First-principles data

We ran r2SCAN meta-GGA on a regular As-As bond with added NH near the interface of Al2O3 on As-terminated In0.5Ga0.5As(001) (1.2 Å inside the In0.5Ga0.5As from interface 1, where its top As-terminated (001) surface meets Al2O3) (remark: one site in one model; a lower structure may be missing; includes a wider rearrangement of the stack; not checked against measurements) and found that its ΔE of passivation with N2 and H2 molecular references at E_F = E_midgap(In0.5Ga0.5As), negative = exothermic is 0.00 eV and its passivation reaction energy (negative if exothermic) from NH3, releasing H2 (Fermi level at mid-gap of In0.5Ga0.5As) is 0.99 eV.